Calculated properties

Within ωB97X-D3(BJ), the transition state of the gas-phase ligand exchange Rh(hfac)(CO)2 + Si2H6 → RhH(CO)2 + CF3C(O)CHC(CF3)OSiH2SiH3 (singlet path, step 2 of 2; hfac: hexafluoroacetylacetonate) is found to have a Si-O distance (bond that the reaction forms) of 1.94 Å and a Si-O Mayer bond order (bond that the reaction forms) of 0.50.
Within B3LYP-D4/C-PCM, the first transition state in the aqueous cleavage of the Si-O bond of Si(OH)2F-OH by HF with HCl (3 further explicit waters, etchant at 1 mol/L, its parts already together, associative path; at this point: Si-F forms and H transfer) is found to have a Si-O distance (bond to the leaving group) of 1.657 Å, a magnitude of the imaginary frequency of 210 cm-1, a Si-F distance (forming bond) of 2.248 Å and an angle between the forming bond and the bond to the leaving group of 81 degrees.
the gas-phase SiH2(OCH3)2 + AlH3 ligand-exchange product complex before dissociation into SiH3OCH3 and AlH2(CH3O) (2S+1 = 1) was studied in ωB97X-D3(BJ), where its Si-O distance (bond that the reaction breaks) equals 1.96 Å, its Si-O Mayer bond order (bond that the reaction breaks) equals 0.52, its Al-H distance (bond that the reaction breaks) equals 3.57 Å, its Al-H Mayer bond order (bond that the reaction breaks) equals 0.00, its Si-H distance (bond that the reaction forms) equals 1.49 Å and its Si-H Mayer bond order (bond that the reaction forms) equals 0.96.
the third intermediate in the aqueous cleavage of the Si-O bond of SiF3-OTi(OH)3 (a cluster model of a silicate of Ti) by HF (3 further explicit waters, etchant at 1 mol/L, associative path; at this point: adduct) was studied in B3LYP-D4/C-PCM, where its Si-O distance (bond to the leaving group) equals 1.809 Å.
Within B3LYP-D4/C-PCM, the intermediate in the aqueous cleavage of the Si-O bond of Si(OH)3-OC(O)CH3 (a cluster model of deposited SiO2) by H3PO4 (3 further explicit waters, etchant at 1 mol/L, associative path; at this point: adduct) is found to have a Si-O distance (bond to the leaving group) of 1.869 Å.
the 3rd TS of Si-O scission in SiO2 wet etching (etchant NH3, water solvent, cluster model Si(OSiH3)3-OH) (3 further explicit waters, etchant at 1 mol/L, associative path; at this point: H transfer) was studied in B3LYP-D4/C-PCM, where its Si-O distance (bond to the leaving group) equals 1.747 Å and its magnitude of the imaginary frequency equals 417 cm-1.
the first transition state in the aqueous cleavage of the Si-O bond of SiH3-OH by acid hydrolysis with H3O⁺ (3 further explicit waters, etchant at 1 mol/L, associative path; at this point: Si-O forms and H transfer) was studied in B3LYP-D4/C-PCM, where its Si-O distance (bond to the leaving group) equals 1.725 Å, its magnitude of the imaginary frequency equals 460 cm-1, its Si-O distance (forming bond) equals 2.539 Å and its angle between the forming bond and the bond to the leaving group equals 179 degrees.
Within B3LYP-D4/C-PCM, the second transition state in the aqueous cleavage of the Si-O bond of SiF3-OTi(OH)3 (a cluster model of a silicate of Ti) by HF2⁻ (3 further explicit waters, etchant at 1 mol/L, associative path; at this point: Si-F forms) is found to have a Si-O distance (bond to the leaving group) of 1.683 Å, a magnitude of the imaginary frequency of 98 cm-1, a Si-F distance (forming bond) of 2.799 Å and an angle between the forming bond and the bond to the leaving group of 77 degrees.
Within B3LYP-D4/C-PCM, the intermediate in the aqueous cleavage of the Si-O bond of Si(OH)3-OSi(CH3)3 (a cluster model of a silylated oxide or low-k film) by OH⁻ (3 further explicit waters, etchant at 1 mol/L, associative path; at this point: adduct) is found to have a Si-O distance (bond to the leaving group) of 1.684 Å.
Within B3LYP-D4/C-PCM, the intermediate in the aqueous cleavage of the Si-O bond of Si(OH)3-OAs(OH)2 (a cluster model of arsenic-doped oxide) by H3PO4 with H3O⁺ (3 further explicit waters, etchant at 1 mol/L, its parts already together, associative path; at this point: adduct) is found to have a Si-O distance (bond to the leaving group) of 1.638 Å.
the gas-phase reaction Si(OCH3)3(CH2CH2CH3) + SiCl(OSiH3)3 → SiCl(OCH3)2(CH2CH2CH3) + Si(OCH3)(OSiH3)3 (second reactant: a molecular model of a chloride; surface modeled: silica) was studied in ωB97X-D3(BJ), where its Si-O distance (reacting bond in the first reactant) equals 1.64 Å, its Si-O Mayer bond order (reacting bond in the first reactant) equals 1.21, its Hirshfeld charge on the Si in the first reactant equals 0.51 e, its Si-Cl distance (reacting bond in the second reactant) equals 2.06 Å, its Si-Cl Mayer bond order (reacting bond in the second reactant) equals 1.12 and its Hirshfeld charge on the Si at the reaction site in the second reactant equals 0.57 e.
the second transition state in the aqueous cleavage of the Si-O bond of SiF3-OSn(OH)3 (a cluster model of a silicate of Sn) by acid hydrolysis with H3O⁺ (3 further explicit waters, etchant at 1 mol/L, associative path; at this point: 2 H transfers) was studied in B3LYP-D4/C-PCM (remark: a structure keeps a stray imaginary mode), where its Si-O distance (bond to the leaving group) equals 1.684 Å and its magnitude of the imaginary frequency equals 620 cm-1.
the post-reaction complex of the gas-phase protolysis Si(NH2)3(OCH3) + NH3 → Si(NH2)4 + CH3OH (2S+1 = 1) was studied in ωB97X-D3(BJ), where its Si-O distance (bond that the reaction breaks) equals 3.56 Å, its Si-O Mayer bond order (bond that the reaction breaks) equals 0.02, its H-N distance (bond that the reaction breaks) equals 1.97 Å, its H-N Mayer bond order (bond that the reaction breaks) equals 0.07, its Si-N distance (bond that the reaction forms) equals 1.74 Å and its Si-N Mayer bond order (bond that the reaction forms) equals 1.08.
the intermediate in the aqueous cleavage of the Si-O bond of Si(OH)-O at a bridgehead of the cage Si(OSiH2O)3SiH (a cluster model of SiO2) by water (helped by H3PO4) (3 further explicit waters, etchant at 1 mol/L, associative path; at this point: adduct) was studied in B3LYP-D4/C-PCM, where its Si-O distance (bond to the leaving group) equals 1.806 Å.
the second transition state in the aqueous cleavage of the Si-O bond of Si(CH2Cl)(CH3)2-OSiH3 (a cluster model of a silylated oxide or low-k film) by HF2⁻ (3 further explicit waters, etchant at 1 mol/L, associative path; at this point: Si-O breaks and H transfer) was studied in B3LYP-D4/C-PCM, where its Si-O distance (bond to the leaving group) equals 1.968 Å and its magnitude of the imaginary frequency equals 69 cm-1.
the second transition state in the aqueous cleavage of the Si-O bond of Si(CH3)2-O in the ring Si(CH3)2O(SiH2O) (a cluster model of a low-k organosilicate) by HF (3 further explicit waters, etchant at 1 mol/L, associative path; at this point: Si-O breaks) was studied in B3LYP-D4/C-PCM (remark: a structure keeps a stray imaginary mode), where its Si-O distance (bond to the leaving group) equals 2.216 Å and its magnitude of the imaginary frequency equals 145 cm-1.
the third transition state in the aqueous cleavage of the Si-O bond of SiF3-OH by H2PO4⁻ (3 further explicit waters, etchant at 1 mol/L, associative path; at this point: Si-O breaks) was studied in B3LYP-D4/C-PCM, where its Si-O distance (bond to the leaving group) equals 2.759 Å and its magnitude of the imaginary frequency equals 70 cm-1.
Within B3LYP-D4/C-PCM, the first intermediate on the reaction profile for Si-O bond breaking in water with H3PO4 as the etchant (SiO2 represented by the SiF3-OSi(OH)3 cluster) (2 further explicit waters, etchant at 1 mol/L, associative path; at this point: adduct) is found to have a Si-O distance (bond to the leaving group) of 1.640 Å.
the intermediate in the aqueous cleavage of the Si-O bond of Si-OH at a corner of the cube Si8O12, whose other corners bear H (a cluster model of SiO2) by OH⁻ (3 further explicit waters, etchant at 1 mol/L, associative path; at this point: adduct) was studied in B3LYP-D4/C-PCM, where its Si-O distance (bond to the leaving group) equals 1.692 Å.
the second intermediate in the aqueous cleavage of the Si-O bond of Si(OH)F2-OSi(OH)3 (a cluster model of SiO2) by HF with HCl (3 further explicit waters, etchant at 1 mol/L, its parts already together, associative path; at this point: adduct) was studied in B3LYP-D4/C-PCM, where its Si-O distance (bond to the leaving group) equals 1.849 Å.
the intermediate in the aqueous cleavage of the Si-O bond of Si-OH at a corner of the cube Si8O12, whose other corners bear H (a cluster model of SiO2) by acid hydrolysis with H3O⁺ (3 further explicit waters, etchant at 1 mol/L, associative path; at this point: adduct) was studied in B3LYP-D4/C-PCM, where its Si-O distance (bond to the leaving group) equals 2.060 Å.
Within B3LYP-D4/C-PCM, the first intermediate in the aqueous cleavage of the Si-O bond of Si(OH)2-O in the ring Si(OH)2O(SiH2O)2 (a cluster model of strained SiO2) by HF with HCl (3 further explicit waters, etchant at 1 mol/L, its parts already together, associative path; at this point: adduct) is found to have a Si-O distance (bond to the leaving group) of 1.658 Å, a Si-F distance (new bond) of 1.662 Å and an angle between the new bond and the bond to the leaving group of 96 degrees.
Within B3LYP-D4/C-PCM, the first intermediate on the reaction profile for Si-O bond breaking in water with HF as the etchant (SiO2 represented by the Si(OH)2F-OSiH3 cluster) (1 further explicit water, etchant at 1 mol/L, associative path; at this point: adduct) is found to have a Si-O distance (bond to the leaving group) of 1.639 Å.
Within B3LYP-D4/C-PCM, the first intermediate in the aqueous cleavage of the Si-O bond of SiF3-OAl(OH)3⁻ (a cluster model of a silicate of Al) by H3PO4 (3 further explicit waters, etchant at 1 mol/L, associative path; at this point: adduct) is found to have a Si-O distance (bond to the leaving group) of 1.592 Å.
the intermediate in the aqueous cleavage of the Si-O bond of Si(OSiH3)2(O⁻)-OSiH3 (a cluster model of SiO2 in an alkali) by H3PO4 (3 further explicit waters, etchant at 1 mol/L, associative path; at this point: adduct) was studied in B3LYP-D4/C-PCM, where its Si-O distance (bond to the leaving group) equals 1.688 Å.
Within ωB97X-D3(BJ), the homogeneous gas-phase protolytic reaction between SiF3OCH3 and CH3OH producing SiF2(OCH3)2 and HF is found to have a Si-O distance (new bond in the first product) of 1.61 Å, a Si-O Mayer bond order (new bond in the first product) of 1.24, a Hirshfeld charge on the Si in the first product of 0.60 e, a H-F distance (new bond in the second product) of 0.93 Å and a H-F Mayer bond order (new bond in the second product) of 0.97.
the first transition state in the aqueous cleavage of the Si-O bond of Si(OH)2-O in the ring Si(OH)2O(SiH2O)2 (a cluster model of strained SiO2) by H2F3⁻ (3 further explicit waters, etchant at 1 mol/L, associative path; at this point: Si-F forms and H transfer) was studied in B3LYP-D4/C-PCM, where its Si-O distance (bond to the leaving group) equals 1.646 Å, its magnitude of the imaginary frequency equals 159 cm-1, its Si-F distance (forming bond) equals 2.286 Å and its angle between the forming bond and the bond to the leaving group equals 82 degrees.
the transition state of the gas-phase ligand exchange Cu(dmap)2 + SiH2Cl2 → CuH(dmap) + SiHCl2OCH(CH2N(CH3)2)(CH3) (doublet path, step 1 of 2; dmap: 1-dimethylamino-2-propoxide) was studied in ωB97X-D3(BJ), where its Si-O distance (bond that the reaction forms) equals 1.76 Å and its Si-O Mayer bond order (bond that the reaction forms) equals 1.37.
Within B3LYP-D4/C-PCM, the third transition state in the aqueous cleavage of the Si-O bond of Si(C(CH3)3)(OH)2-OSiH3 (a cluster model of a low-k film or a silane's monolayer) by HF (3 further explicit waters, etchant at 1 mol/L, associative path; at this point: Si-O breaks) is found to have a Si-O distance (bond to the leaving group) of 2.322 Å and a magnitude of the imaginary frequency of 125 cm-1.
the first transition state in the aqueous cleavage of the Si-O bond of Si(OH)3-OSi(OH)3 (a cluster model of SiO2) by HF (4 further explicit waters, etchant at 1 mol/L, associative path; at this point: Si-F forms) was studied in B3LYP-D4/C-PCM, where its Si-O distance (bond to the leaving group) equals 1.628 Å, its magnitude of the imaginary frequency equals 194 cm-1, its Si-F distance (forming bond) equals 2.274 Å and its angle between the forming bond and the bond to the leaving group equals 85 degrees.
Within B3LYP-D4/C-PCM, the transition state in the aqueous cleavage of the Si-O bond of Si(CH3)2-O in the ring Si(CH3)2O(SiH2O) (a cluster model of a low-k organosilicate) by OH⁻ (3 further explicit waters, etchant at 1 mol/L, direct path with no adduct; at this point: Si-O forms, Si-O breaks and H transfer) is found to have a Si-O distance (bond to the leaving group) of 1.731 Å, a magnitude of the imaginary frequency of 63 cm-1, a Si-O distance (forming bond) of 2.957 Å and an angle between the forming bond and the bond to the leaving group of 161 degrees.
Within B3LYP-D4/C-PCM, TS3 (aq.) for breaking the Si-O bond of cluster SiF3-OSiH3 (modelling SiO2) with H2O2, its O-O bond intact (3 further explicit waters, etchant at 1 mol/L, associative path; at this point: Si-O forms and H transfer) is found to have a Si-O distance (bond to the leaving group) of 1.791 Å, a magnitude of the imaginary frequency of 420 cm-1, a Si-O distance (forming bond) of 2.383 Å and an angle between the forming bond and the bond to the leaving group of 81 degrees.